the reaction Ru(C2H5)Cp(CO)2* → Ru(C2H5)Cp(CO)* + CO* on Ru(10-15) precovered with 4.1 C2H5 per nm² (1.69 nm² of surface per periodic cell) was studied in rev-vdW-DF2 (remark: this method missed its lab check on clean surfaces' barriers), where its E_a from the adsorbed reactant equals 0.24 eV.
the dissociation of adsorbed Ta(CH₃O)₄(NH₂) to adsorbed Ta(CH₃O)₄ and NH₂ on N-terminated ε-TaN(101̄1) was studied in RPBE//rev-vdW-DF2 (remark: a bond is so stretched that an adsorbate may be little more than its pieces), where its E_a from the adsorbed reactant equals 0.62 eV.